DFT results

HSE predicts that the (0 1 0) facet of Y-Ir-Ni compound Y2IrNi in Amm2 (d_slab = 7.7 Å) has a calculated band gap of 0.0 eV. r²SCAN predicts that Ca8Zn3CdSi4 (calcium zinc cadmium silicide) in Pm-3m has a calculated band gap of 0.0 eV. HISS gives a (001)-oriented film of MgTaGe (magnesium tantalum germanide) (≈14-Å-thick layer with the outermost Mg substituted by In, indices in the ordered crystal's lattice basis) a calculated band gap of 0.0 eV. HSE predicts that the MgZn2S2Te (1 0 0) surface in Imm2 (d_slab = 10.0 Å) has a calculated band gap of 2.5 eV. TASK gives AgGaSe2O8 in C2/m a calculated band gap of 2.3 eV. HSE predicts that CaNbSn in I4/mmm has a calculated band gap of 0.0 eV. r²SCAN predicts that La2SeSTe4 in Amm2 has a calculated band gap of 0.0 eV. HSE predicts that the (0 0 1) facet of Pt-Au-Ag compound Pt2Au3Ag2 in C2/m (d_slab = 17.0 Å) has a calculated band gap of 0.0 eV. WC gives the (10-11) facet of MgHfO3 (magnesium hafnium oxide) in R-3 (d_slab = 8.7 Å) a calculated band gap of 3.7 eV. r²SCAN gives the V-Co-Ni compound V4Co4Ni in I4/mmm a calculated band gap of 0.0 eV. BEEF-vdW predicts that the (010) surface of Cu2CdGeSSe3 in Cm (4.0 Å film) has a calculated band gap of 1.7 eV. r2SCAN+rVV10 gives the (100) surface of Cr2AlB2 in Cmmm (5.8 Å film) a calculated band gap of 0.0 eV. HSEsol+SOC predicts that InAl4P4As in Imm2 has a calculated band gap of 1.8 eV. HSE predicts that Mg4CeNdSi4 in I4/mmm has a calculated band gap of 0.0 eV. HISS predicts that the (1 0 0) facet of Ti4N3 (titanium nitride) in I4/mmm (d_slab = 6.3 Å) has a calculated band gap of 0.0 eV. HISS predicts that a (001)-oriented film of Co-Pt-Ni compound Co2PtNi2 (t_film ≈ 8 Å, surface ∥ parent {110}_tet) has a calculated band gap of 0.0 eV.